Simulation summary

Within hybrid DFT (HSE06), Ca2MgTeO6 (space group C2/m) is found to have a computed smallest direct gap of 5.231 eV.

Within N12, Al5N4As (space group I-4m2) is found to have a density of states within about 0.2 eV of the Fermi level of 0.140 states/eV per atom.

Within r2SCAN+D3(BJ), Sc4Ga3Si5 (space group Cm) is found to have a density of states within about 0.4 eV of the Fermi level of 0.443 states/eV per atom.

Au3InSnBi (space group R3) (+3.6% shear strain between [11-20] and [1-100]) was studied in HISS+SOC, where its density of states within about 0.2 eV of the Fermi level equals 0.299 states/eV per atom, its energy relative to the unstrained cell equals 0.824 meV/atom and its shear stress equals 0.297 GPa.

SrAlInSnO6 (space group R3) was studied in DFT (r2SCAN) (remark: doubtful), where its hole mass (harmonic mean over directions) equals 2.315 m_e.

Ba2SrCaS4 (space group P2/m) was studied in r2SCAN+SOC, where its formation energy equals -2.43 eV/atom.

Within DFT-PBEsol, Pd2Ag2Zn (space group I4/mmm) is found to have a volume of 15.0 Å³/atom.

Mg2Cd2Hg2TeS5 (space group C2) was studied in HISS, where its volume equals 25.8 Å³/atom.

LiNbO3-type ZnSnO3 (+3% uniaxial strain along [1-100]) was studied in hybrid DFT (HSE06), where its computed smallest direct gap equals 2.993 eV. When unstrained ZnSnO3 (R3c) is measured, the band gap is 3.4 eV.

Ba4As5P7 (space group P1) was studied in DFT (r2SCAN), where its electron effective mass equals 0.64 m_e.

YAg2Zn2 (space group I4/mmm) (-1.2% biaxial strain in the (110) plane) was studied in DFT (r2SCAN), where its strain normal to the (110) plane equals 1.035 %.

Within MACE-MPA-0 (machine-learned potential), Cr4Zn (space group I4/m) is found to have a volume of 12.3 Å³/atom.

Within PET-OMAD-S (machine-learned potential), CaPt3Al2 (space group P6/mmm) is found to have a volume of 17.4 Å³/atom.

Within DFT-PBEsol, Cs2SrSn2Se2S2 (space group C2/m) (remark: doubtful: the cell and its end members may not have kept one structure) is found to have an energy of mixing from Cs2SrSn2Se4 and Cs2SrSn2S4 in the C2/m structure of -0.356 meV/atom.

MgPbF6 (space group Fm-3m) was studied in PET-MAD-S 1.6 (machine-learned potential), where its longitudinal speed of sound in a polycrystal equals 5.390 km/s, its transverse speed of sound in a polycrystal equals 2.864 km/s and its elastic Debye temperature equals 373.9 K.

SnGe3S4 (space group Pm) was studied in r2SCAN+rVV10, where its formation energy equals -0.39 eV/atom.